{"formula": "(11-20)-oriented ordered AlAs₀.₄Sb₀.₆ surface", "sg": "R3m, #160", "case": "8.4 Å thick", "xc": "HSE06 hybrid DFT", "E_vac − E_CBM [eV]": 4.0}
{"formula": "USiS", "sg": "P4/nmm, #129", "xc": "r2SCAN meta-GGA", "magnetic moment per atom [μ_B/atom]": 0.6}